Calculated properties

DFT (PBEsol) run on Pb₂HfNbO₆ in P4/mmm, #123, P4/mmm order with 33% unlike pairs finished: volume = 13.6 Å³ per atom
r2SCAN meta-GGA run on InGaAl₅P₇ in R3m, #160, -1% biaxial strain in the (0001) plane finished: calculated smallest direct gap = 1.994 eV